First-principles data

Ba$_{2}$ZnP$_{2}$ [No. 72] by DFT (r2SCAN) => magnetic moment 0.00 μB/atom
NaPb$_{3}$PmO$_{5}$ [No. 51] by DFT (r2SCAN) (remark: 4f moments left out) => magnetic moment 0.00 μB/atom
In$_{5}$Ge$_{3}$ [No. 156] by DFT (r2SCAN) => magnetic moment 0.00 μB/atom
W$_{6}$Mn$_{23}$ [No. 166] by DFT (r2SCAN) => magnetic moment 0.18 μB/atom
ZnBeTe$_{2}$ [No. 33] by r2SCAN+rVV10 => magnetic moment 0.00 μB/atom
TiGe [No. 62] by DFT (r2SCAN) => magnetic moment 0.00 μB/atom
Mg$_{2}$ZrAu [No. 26] by DFT (r2SCAN) => magnetic moment 0.00 μB/atom
Ti2Co3RuIn2 [Pn-3m] by DFT (r2SCAN) => magnetic moment 0.00 μB/atom
Rb$_{2}$ZnSb$_{2}$Te$_{5}$ [No. 62] by HSEsol => magnetic moment 0.00 μB/atom
SrW$_{5}$Si$_{3}$ [No. 25] by DFT (r2SCAN) => magnetic moment 0.00 μB/atom
Cu$_{5}$MoO$_{4}$ [No. 15] by DFT (r2SCAN) => magnetic moment 0.00 μB/atom
Zn5CN2 [P2221] by r2SCAN+rVV10 => magnetic moment 0.00 μB/atom
GeAs2Se5 [P4/mmm] by r2SCAN+rVV10 => magnetic moment 0.00 μB/atom
La$_{2}$PdAg$_{2}$Bi$_{4}$ [No. 123] by r2SCAN+rVV10 => magnetic moment 0.00 μB/atom
MnZnGa [No. 129] by DFT (r2SCAN) => magnetic moment 0.00 μB/atom
K2SiC23N(PF6)F6 [Pm] by r2SCAN+rVV10 => magnetic moment 0.00 μB/atom
CoMnSe$_{3}$ [No. 31] by r2SCAN+rVV10 (remark: the magnetic order is undecided) => magnetic moment 0.18 μB/atom
BaYCuFeO$_{5}$ [No. 129] by r2SCAN+U => magnetic moment 0.00 μB/atom
ThFe$_{2}$As$_{2}$ [No. 139] by DFT (r2SCAN) => magnetic moment 0.00 μB/atom
MgTiCo2B8 [Amm2] by DFT (r2SCAN) => magnetic moment 0.00 μB/atom
CoGaTaS$_{5}$ [No. 156] by r2SCAN+rVV10 (remark: the magnetic order is undecided) => magnetic moment 0.08 μB/atom
ZnNbF6 [Pmn21] by DFT (r2SCAN) (remark: the magnetic order is undecided) => magnetic moment 0.12 μB/atom
LaCrGeO$_{5}$ [No. 15] by DFT (r2SCAN) => magnetic moment 0.00 μB/atom
BaCa$_{2}$MnPHF$_{4}$ [No. 129] by DFT (r2SCAN) => magnetic moment 0.00 μB/atom
NiAuB [No. 129] by DFT (r2SCAN) => magnetic moment 0.00 μB/atom
LiMgNbO$_{4}$ [No. 91] by DFT (r2SCAN) => magnetic moment 0.00 μB/atom
Th2TcFe [Amm2] by DFT (r2SCAN) => magnetic moment 0.00 μB/atom
NiW$_{2}$O$_{7}$ [No. 12] by r2SCAN+U+rVV10 => magnetic moment 0.00 μB/atom
GeV$_{2}$S$_{5}$ [No. 5] by r2SCAN+rVV10 => magnetic moment 0.00 μB/atom
Ti$_{2}$S [No. 58] by DFT (r2SCAN) => magnetic moment 0.00 μB/atom
Co$_{2}$IrSn [No. 139] by DFT (r2SCAN) => magnetic moment 0.00 μB/atom
InAlSe$_{2}$S [No. 36] by r2SCAN+rVV10 => magnetic moment 0.00 μB/atom